Calculations on ordered In0.5Ga1.5O3 (space group Cm, monoclinic) (-0.5% biaxial strain in the (010) plane) with PBEsol yield an average volume per atom of 11.6 Å³ per atom.